compound & space group & case & method & remark & electron effective mass [electron masses] \\
\hline
orthorhombic SnTeS$_{4}$ & Pmn2$_{1}$ & 2D form, 3 layers & TPSS & - & 0.44 \\
orthorhombic CsNa$_{2}$F$_{3}$ & Immm & - & DFT-PBEsol & - & 0.51 \\
Cu2Ga2TeS3 & C2 & - & mBJ & - & 0.22 \\
hexagonal nickelous chloride & P6$_{3}$mc & 2D form, 2 layers & MS2 & doubtful & 1.39 \\
trigonal Mg$_{6}$SSe$_{5}$ & P31m & - & DFT-r2SCAN & - & 0.22 \\
NbVO5 & P21/m & - & DFT (LDA) & doubtful & 1.04 \\
rhombohedral RuTlF$_{6}$ & R-3m & - & DFT-r2SCAN & - & 2.37 \\
monoclinic HfPt$_{4}$S$_{4}$Se$_{6}$ & Cm & - & EV93 & - & 0.61 \\